DFT results

| crystal | symmetry | system | method | remark | result |
|---|---|---|---|---|---|
| Al1 C1 O1 Sc1 | P6_3mc | C_O, at the allowed chemical potentials that minimize its formation energy | r²SCAN with HSE06 band edges | further charges may be stable | energy of defect formation with the Fermi level at the gap centre 2.54 eV |
| K2AgSbS4 | Pnn2 | interstitial S | r²SCAN+rVV10 with HSE06 band edges | further charges may be stable | (+1/0) CTL above the VBM 0.34 eV; (+1/0) CTL below the CBM 1.86 eV |
| O6 Sb1 Sc1 Zn2 | R3 | (11-20) face, terminated by 2 O over O, from the bulk band edges | r2SCAN | - | electron affinity (EA) 4.1 eV |
| magnesium vanadium oxide (Mg2V3O8) | C2/m | (100) face, terminated by Mg over 2 O, from the bulk band edges | HSE06 | - | electron affinity (EA) 3.0 eV |
| PtCu2Zn intermetallic | P4/mmm | (100) face, terminated by half a layer of CuZn over PtCu | r2SCAN | - | workfunction 4.3 eV |
| SrMn(SO4)2 | R-3 | (10-14) surface, ending in O over O and O, from the bulk band edges | r²SCAN+U | - | valence band maximum below the vacuum level 6.9 eV |
| La3Au3Bi4 intermetallic | I-43d | (110) face, terminated by LaAu over Bi, from the bulk band edges | HSE06 | - | electron affinity (EA) 3.3 eV |
| InAsS4 | I-4 | interstitial As, in the growth that favours it most | r²SCAN+rVV10 with HSE06 band edges | further charges may be stable | energy of formation for net charge +3 with the electron chemical potential at the VBM -0.93 eV; energy of formation for net charge +2 with the electron chemical potential at the VBM -0.47 eV; energy of formation for net charge +1 with the electron chemical potential at the VBM 0.53 eV; energy of formation for net charge 0 with the electron chemical potential at the VBM 1.85 eV; energy of formation for net charge -1 with the electron chemical potential at the VBM 3.53 eV |
| Ti0.9V0.1O2 | Pnma | statistically disordered mixed crystal | r²SCAN+U | - | mean atomic volume 11 Å³ per atom |
| AgCu2SbS4 | I-42m | Cu vacancy | r²SCAN with HSE06 band edges | - | (0/-1) CTL above the VBM 0.02 eV; (0/-1) CTL below the CBM 0.69 eV |
| cubic BN | - | H_i–Si_B pair | r2SCAN | - | metastable (+2/+1) CTL above the VBM 2.41 eV; metastable (+1/0) CTL above the VBM 1.38 eV |
| Br2 La1 S2 Sb1 | P2_1/c | N_S, 4e (0.16, 0.67, 0.8) | r²SCAN+rVV10 with HSE06 band edges | - | (+1/0) CTL above the VBM 0.68 eV; (+1/0) CTL below the CBM 2.30 eV; (0/-1) CTL above the VBM 0.69 eV; (0/-1) CTL below the CBM 2.29 eV |
| In2 S3 Te1 Zn1 | P2/m | - | r²SCAN+rVV10 | - | energy above the ground-state hull 44 meV/atom; E_coh 3.38 eV atom⁻¹; D_calc 4.85 g/cm3; DFT+SOC formation energy -0.705 eV atom⁻¹ |
| Pr2Ni2Sn | Immm | (101) surface, ending in half a plane of Ni over Pr | r2SCAN | - | surface formation energy 1.1 J/m² |
| SrZnO2 | Pnma | (102) surface, ending in O over ZnO, Zn and O | r2SCAN | - | outward shift δz of outer O atoms with respect to mid-slab -0.23 Å |
| hafnium oxide (HfO2) | - | interstitial H diffusion, monoclinic, q = +1 | HSE06 | this method missed its lab check | diffusion barrier in the (1 0 0) plane 0.53 eV |
| Ta6S | P-1 | (001) surface, ending in TaS over Ta | r2SCAN | - | outward shift δz of outer Ta atoms with respect to mid-slab -0.26 Å; outward shift δz of outer S atoms with respect to mid-slab 0.13 Å |
| Tm3Al2 | P42/mnm | (101) surface, ending in Al over Tm | r2SCAN | - | outward shift δz of outer Al atoms with respect to mid-slab -0.20 Å |
| zinc manganese telluride (Zn4MnTe5) | Cm | (010) face, terminated by Zn4MnTe5 over Zn4MnTe5, from the bulk band edges | HSE06 | - | electron affinity (EA) 3.3 eV |
| mercury cadmium telluride (HgCdTe2) | Cm | - | r²SCAN+rVV10 | - | formation energy from the elements -0.3 eV atom⁻¹ |
| mercury zinc sulfide (Hg2ZnS3) | Cmc2_1 | V_S, at (0.16, 0.18, 0.39) on the 8b Wyckoff position | r²SCAN with HSE06 band edges | - | (+2/0) CTL above the VBM 0.78 eV; (+2/0) CTL below the CBM 0.48 eV |
| La2O3 | P-3m1 | Ti migration by the interstitial mechanism, hexagonal, charge +4 | HSE06 | The lowest form's or the saddle's largest moves, in the smaller cell and then in HSE06, add up to over 0.8 Å, so HSE06's value is less sure | migration energy in the (0 0 1) plane 0.96 eV |
| Ge3 Na1 P3 | Pmc2_1 | (011) face, terminated by Ge over Na, from the bulk band edges | HSE06 | - | electron affinity (EA) 3.0 eV |
| Ca2 Ge3 O8 | C2/m | V_O, 8j site at (0.1, 0.22, 0.89), most favorable growth conditions for the defect | r²SCAN with HSE06 band edges | further charges may be stable | energy of defect formation with the Fermi level at the gap centre 1.25 eV |